antipolar orthorhombic zirconium oxide by DFT (r2SCAN) -> mean longitudinal polar phonon 81 meV